DFT results

At the MACE-MPA-0 (machine-learned potential) level, Nb₂Ta₂AsN₃ (Pmm2) ((001) biaxial strain, ε = -1.6%) (remark: doubtful: it relaxed to a cell whose proportions differ from the given one's by over 8%) shows an energy relative to the unstrained cell of 7.785 meV/atom and a mean in-plane stress, positive in tension of -6.186 GPa. According to PET-MAD-S 1.6 (machine-learned potential), hexagonal molybdenum monophosphide (applied [0001]–[112̄0] shear of +1.5%) has an energy relative to the unstrained cell of 1.538 meV/atom and a shear stress of 2.252 GPa. According to MS1, Cd₃Mg₂S₅ (R3m) ((0001) biaxial strain, ε = -0.75%) has an energy relative to the unstrained cell of 1.030 meV/atom and a mean in-plane stress, positive in tension of -0.781 GPa. According to PET-MAD-S 1.6 (machine-learned potential), Al₅ScN₆ (P4̄m2) ((110) biaxial strain, ε = -1.6%) has an energy relative to the unstrained cell of 4.664 meV/atom and a mean in-plane stress, positive in tension of -4.411 GPa.